Simulation summary

compound, space group, case, functional, remark, result
single Y atom on freestanding pristine monolayer PtSe2 in the 1T phase, -, -, r2SCAN+rVV10, this method missed its lab check, "maximum binding energy over all sites, relative to the free atom (positive = bound) 6.07 eV; energy of the Y atom at its global minimum site, bulk Y as reference -1.74 eV"
Ta/1H-MoS2 free-standing monolayer with a four-S vacancy cluster made of two adjacent empty columns (one Ta atom), -, -, r2SCAN+rVV10, this method missed its lab check; a lower state that displaces an atom of the sheet isn't counted, "maximum binding energy over all sites, relative to the free atom (positive = bound) 7.59 eV; energy of the Ta atom at its global minimum site, bulk Ta as reference 0.72 eV; relative energy of the deepest site (zero: adatom on pristine sheet) -4.47 eV"
Mo, Im-3m, "Al-Al pair (Al on Mo's site), 108-site supercell, 5.23 Å apart, on lattice sites 5.23 Å apart, sharing 2 host neighbours", DFT (r2SCAN), this method missed its lab check on indium's pairs in Cu and Ag; may not be converged with the k-mesh, binding energy of the complex (positive if association is favoured) 0.028 eV
one Ni atom on free-standing graphene with a six-atom hole (one ring) whose 6 rim atoms are replaced by N, -, -, r2SCAN+rVV10, this method missed its lab check, "maximum binding energy over all sites, relative to the free atom (positive = bound) 4.50 eV; energy of the Ni atom at its global minimum site, bulk Ni as reference 0.35 eV; relative energy of the deepest site (zero: adatom on pristine sheet) -3.30 eV"
one Zn atom on free-standing graphene with a six-atom hole (one ring) whose 6 rim atoms are replaced by N, -, -, HSE06+rVV10 on r2SCAN+rVV10 geometries, the same calculation in r2SCAN+rVV10 missed its lab check, "maximum binding energy over all sites, relative to the free atom (positive = bound) 1.59 eV; relative energy of the deepest site (zero: adatom on pristine sheet) -1.44 eV"
one Pt atom on suspended single-layer 1H-MoS2 with a vacancy cluster of one Mo plus its six nearest-neighbour S atoms, -, -, rev-vdW-DF2 on r2SCAN+rVV10 geometries, the same calculation in r2SCAN+rVV10 missed its lab check; the empty opening is metastable, "maximum binding energy over all sites, relative to the free atom (positive = bound) 8.06 eV; relative energy of the deepest site (zero: adatom on pristine sheet) -4.98 eV"
cubic Al, "Fm-3m, no. 225", "defect pair of copper and off-center fluorine, each replacing one aluminum atom,, 108-site supercell, pair separation 3.36 Å, lattice-site separation 4.88 Å, 2 common host neighbors, F coordinated by 3 Al", DFT (r2SCAN), this method missed its lab check on indium's pairs in Cu and Ag; may include binding to the vacancy beside F; may not be converged with the k-mesh, binding energy of the complex (positive if association is favoured) 0.010 eV
"single Pd adatom on a defect-free, free-standing h-BN monolayer", -, -, rev-vdW-DF2 on r2SCAN+rVV10 geometries, the same calculation in r2SCAN+rVV10 missed its lab check, "maximum binding energy over all sites, relative to the free atom (positive = bound) 1.11 eV; ΔETS for atom permeation, referenced to the gas-phase atom 5.60 eV"
cubic Cu, "Fm-3m, no. 225", "pair of substitutional Mg and S atoms on the Cu sublattice, 4.40 Å pair in a 108-site cell, parent sites 4.37 Å apart, 2 host atoms common to both first shells", PBEsol on rescaled r2SCAN geometries, the same calculation in r2SCAN missed its lab check on indium's pairs in Cu and Ag, binding energy of the complex (positive if association is favoured) 0.008 eV
"single Li atom on suspended pristine single-layer h-BN, 2% biaxial tension applied", -, -, rev-vdW-DF2 on r2SCAN+rVV10 geometries, the same calculation in r2SCAN+rVV10 missed its lab check, "maximum binding energy over all sites, relative to the free atom (positive = bound) 0.18 eV; ΔETS for atom permeation, referenced to the gas-phase atom 5.94 eV"
"one Ag atom on free-standing monolayer 1H-MoS2 with one S vacancy in the upper face, at 2% biaxial tension", -, -, HSE06+rVV10 on r2SCAN+rVV10 geometries, the same calculation in r2SCAN+rVV10 missed its lab check, "maximum binding energy over all sites, relative to the free atom (positive = bound) 2.92 eV; ΔETS for atom permeation, referenced to the gas-phase atom 1.74 eV; relative energy of the deepest site (zero: adatom on pristine sheet) -2.06 eV; energy difference between the penetration transition state and an adatom on the pristine sheet, positive if the transition state is higher 2.60 eV"
Sr adatom on free-standing graphene with a hexavacancy (one six-membered ring missing) whose 6 rim atoms are replaced by O, -, -, HSE06+rVV10 on r2SCAN+rVV10 geometries, the same calculation in r2SCAN+rVV10 missed its lab check, "maximum binding energy over all sites, relative to the free atom (positive = bound) 2.06 eV; relative energy of the deepest site (zero: adatom on pristine sheet) -1.04 eV"
one Sb atom on a freestanding ML h-BN membrane with a double-vacancy (DV) defect, -, -, r2SCAN+rVV10, this method missed its lab check, "maximum binding energy over all sites, relative to the free atom (positive = bound) 5.79 eV; ΔETS for atom permeation, referenced to the gas-phase atom -4.32 eV; energy of the Sb atom at its global minimum site, bulk Sb as reference -3.00 eV; energy of the penetration transition state referenced to bulk Sb -1.53 eV; relative energy of the deepest site (zero: adatom on pristine sheet) -5.63 eV; energy difference between the penetration transition state and an adatom on the pristine sheet, positive if the transition state is higher -4.16 eV"
single Ni atom on unsupported pristine trigonal-prismatic (1H) monolayer MoS2 at 2% equibiaxial tensile strain, -, -, rev-vdW-DF2 on r2SCAN+rVV10 geometries, the same calculation in r2SCAN+rVV10 missed its lab check, "maximum binding energy over all sites, relative to the free atom (positive = bound) 3.50 eV; ΔETS for atom permeation, referenced to the gas-phase atom -0.75 eV"
Pd adatom on a free-standing 1H-MoSe2 monolayer containing a single top-layer Se vacancy, -, -, RPBE on r2SCAN+rVV10 geometries, the same calculation in r2SCAN+rVV10 missed its lab check, "maximum binding energy over all sites, relative to the free atom (positive = bound) 3.27 eV; ΔETS for atom permeation, referenced to the gas-phase atom 1.68 eV; relative energy of the deepest site (zero: adatom on pristine sheet) -1.88 eV; energy difference between the penetration transition state and an adatom on the pristine sheet, positive if the transition state is higher 3.07 eV"
Rh adatom on free-standing monovacancy graphene (one C atom missing), -, -, HSE06+rVV10 on r2SCAN+rVV10 geometries, the same calculation in r2SCAN+rVV10 missed its lab check, "maximum binding energy over all sites, relative to the free atom (positive = bound) 7.94 eV; ΔETS for atom permeation, referenced to the gas-phase atom -3.94 eV; relative energy of the deepest site (zero: adatom on pristine sheet) -6.67 eV; energy difference between the penetration transition state and an adatom on the pristine sheet, positive if the transition state is higher -2.67 eV"
lone niobium atom on a free-standing one-layer 1T-HfSe2 membrane with one missing Se atom in the top face, -, -, HSE06+rVV10 on r2SCAN+rVV10 geometries, the same calculation in r2SCAN+rVV10 missed its lab check, "maximum binding energy over all sites, relative to the free atom (positive = bound) 4.86 eV"
one Cu atom on free-standing monolayer 1H-WSe2 with two neighbouring Se vacancies in the upper face, -, -, rev-vdW-DF2 on r2SCAN+rVV10 geometries, the same calculation in r2SCAN+rVV10 missed its lab check, "maximum binding energy over all sites, relative to the free atom (positive = bound) 2.93 eV; ΔETS for atom permeation, referenced to the gas-phase atom 0.09 eV; relative energy of the deepest site (zero: adatom on pristine sheet) -1.94 eV; energy difference between the penetration transition state and an adatom on the pristine sheet, positive if the transition state is higher 1.07 eV"
"one Sn atom on free-standing monolayer 1H-TaS2 with two S vacancies, one in each face and as close as they can be", -, -, rev-vdW-DF2, the same calculation in r2SCAN+rVV10 missed its lab check, "maximum binding energy over all sites, relative to the free atom (positive = bound) 3.93 eV; ΔETS for atom permeation, referenced to the gas-phase atom -1.77 eV; energy of the Sn atom at its global minimum site, bulk Sn as reference -0.63 eV; energy of the penetration transition state referenced to bulk Sn 1.52 eV; relative energy of the deepest site (zero: adatom on pristine sheet) -0.04 eV; energy difference between the penetration transition state and an adatom on the pristine sheet, positive if the transition state is higher 2.11 eV"
one Cr atom on free-standing monolayer h-BN with a four-atom hole (one N and its three neighbours) whose 6 rim atoms are replaced by O, -, -, r2SCAN+rVV10, this method missed its lab check, "maximum binding energy over all sites, relative to the free atom (positive = bound) 0.44 eV; ΔETS for atom permeation, referenced to the gas-phase atom 0.23 eV; energy of the Cr atom at its global minimum site, bulk Cr as reference 3.31 eV; energy of the penetration transition state referenced to bulk Cr 3.98 eV; relative energy of the deepest site (zero: adatom on pristine sheet) -0.18 eV; energy difference between the penetration transition state and an adatom on the pristine sheet, positive if the transition state is higher 0.49 eV"
one Sb atom on free-standing graphene with a trivacancy, -, -, HSE06+rVV10 on r2SCAN+rVV10 geometries, the same calculation in r2SCAN+rVV10 missed its lab check, "maximum binding energy over all sites, relative to the free atom (positive = bound) 5.45 eV; ΔETS for atom permeation, referenced to the gas-phase atom -3.84 eV; relative energy of the deepest site (zero: adatom on pristine sheet) -5.26 eV; energy difference between the penetration transition state and an adatom on the pristine sheet, positive if the transition state is higher -3.65 eV"
Sb adatom on free-standing 1L 1H-WSe2 with one V_W point defect, -, -, RPBE on r2SCAN+rVV10 geometries, the same calculation in r2SCAN+rVV10 missed its lab check, "maximum binding energy over all sites, relative to the free atom (positive = bound) 2.57 eV; ΔETS for atom permeation, referenced to the gas-phase atom -0.18 eV; relative energy of the deepest site (zero: adatom on pristine sheet) -2.65 eV; energy difference between the penetration transition state and an adatom on the pristine sheet, positive if the transition state is higher -0.26 eV"
"1H-WSe2 monolayer, free-standing, with two side-by-side Se vacancies in the upper Se plane and one Pd atom", -, -, HSE06+rVV10 on r2SCAN+rVV10 geometries, the same calculation in r2SCAN+rVV10 missed its lab check, "maximum binding energy over all sites, relative to the free atom (positive = bound) 4.30 eV; ΔETS for atom permeation, referenced to the gas-phase atom 0.40 eV; relative energy of the deepest site (zero: adatom on pristine sheet) -2.41 eV; energy difference between the penetration transition state and an adatom on the pristine sheet, positive if the transition state is higher 2.28 eV"
"Pt adatom on free-standing graphene with a F-passivated six-atom pore (one ring missing), one F on each of the 6 rim atoms", -, -, r2SCAN+rVV10, this method missed its lab check; a lower state that displaces an atom of the sheet isn't counted, "maximum binding energy over all sites, relative to the free atom (positive = bound) 2.25 eV; energy of the Pt atom at its global minimum site, bulk Pt as reference 3.86 eV; relative energy of the deepest site (zero: adatom on pristine sheet) -0.51 eV"
one Co atom on free-standing pristine monolayer 1T-TiS2, -, -, r2SCAN+rVV10, this method missed its lab check, "maximum binding energy over all sites, relative to the free atom (positive = bound) 4.22 eV; ΔETS for atom permeation, referenced to the gas-phase atom -2.19 eV; energy of the Co atom at its global minimum site, bulk Co as reference 0.67 eV; energy of the penetration transition state referenced to bulk Co 2.71 eV"
"W adatom on a free-standing 1T-SnS2 monolayer with a nearest-neighbour S divacancy across the layer, one vacancy in the top and one in the bottom face", -, -, r2SCAN+rVV10, this method missed its lab check; a lower state that displaces an atom of the sheet isn't counted, "maximum binding energy over all sites, relative to the free atom (positive = bound) 6.61 eV; energy of the W atom at its global minimum site, bulk W as reference 1.75 eV; relative energy of the deepest site (zero: adatom on pristine sheet) -1.54 eV"
one Cr atom on a free-standing 1H-WS2 sheet with an O impurity on one S site of the upper surface, -, -, HSE06+rVV10 on r2SCAN+rVV10 geometries, the same calculation in r2SCAN+rVV10 missed its lab check, "maximum binding energy over all sites, relative to the free atom (positive = bound) 0.89 eV; relative energy of the deepest site (zero: adatom on pristine sheet) -0.06 eV"
lone Mo atom on free-standing graphene with a six-atom hole made by deleting a single ring, -, -, rev-vdW-DF2 on r2SCAN+rVV10 geometries, the same calculation in r2SCAN+rVV10 missed its lab check, "maximum binding energy over all sites, relative to the free atom (positive = bound) 8.70 eV; relative energy of the deepest site (zero: adatom on pristine sheet) -8.34 eV"
one oxygen atom on suspended defect-free monolayer 1H-MoS2, -, -, r2SCAN+rVV10, barely checked against measurements, "E_ads at the preferred site (vs. isolated atom, > 0 if bound) 3.38 eV; energy relative to ½ O2 (at its deepest site) -0.58 eV"
one Ag atom on a free-standing h-BN monolayer with a four-atom vacancy (one N atom plus its three nearest neighbors removed), -, -, rev-vdW-DF2 on r2SCAN+rVV10 geometries, the same calculation in r2SCAN+rVV10 missed its lab check, "maximum binding energy over all sites, relative to the free atom (positive = bound) 3.14 eV; ΔETS for atom permeation, referenced to the gas-phase atom -3.11 eV; relative energy of the deepest site (zero: adatom on pristine sheet) -2.97 eV; energy difference between the penetration transition state and an adatom on the pristine sheet, positive if the transition state is higher -2.94 eV"
one Ti atom on free-standing monolayer h-BN with a six-atom hole (one ring), -, -, rev-vdW-DF2 on r2SCAN+rVV10 geometries, the same calculation in r2SCAN+rVV10 missed its lab check, "maximum binding energy over all sites, relative to the free atom (positive = bound) 6.86 eV; relative energy of the deepest site (zero: adatom on pristine sheet) -5.95 eV"
"1H-MoS2 monolayer, free-standing, with two side-by-side S vacancies in the upper S plane and one Fe atom", -, -, HSE06+rVV10 on r2SCAN+rVV10 geometries, the same calculation in r2SCAN+rVV10 missed its lab check, "maximum binding energy over all sites, relative to the free atom (positive = bound) 3.36 eV; ΔETS for atom permeation, referenced to the gas-phase atom 0.31 eV; relative energy of the deepest site (zero: adatom on pristine sheet) -2.32 eV; energy difference between the penetration transition state and an adatom on the pristine sheet, positive if the transition state is higher 1.34 eV"